Computed values

r²SCAN+rVV10 run on Si4O5N2 on (001)-oriented Si, Si dangling bond (backed by three Si, a model of the Pb1 centre) near the interface, 1.0 Å into the Si from interface 2, total charge 0, reaction: among the atoms of Si-F + H2O, a step that breaks Si-F and Si-O and forms Si-O and Si-F (remark: one path at one site in one model; a more direct path may be much lower; not checked against measurements) finished: ΔETS relative to a lone neutral passivated DB and H2O gas = 1.92 eV
RPBE run on interface model 2 of SiO2 on Si(001), Si dangling bond (backed by three Si, a centre of the Pb family) near the interface, 1.2 Å into the Si from interface 2, total charge 0, reaction: Si-H + H2O → Si-OH + H2 (remark: one path at one site in one model; a route with other bond changes is lower; not checked against measurements) finished: ΔETS relative to a lone neutral passivated DB and H2O gas = 2.79 eV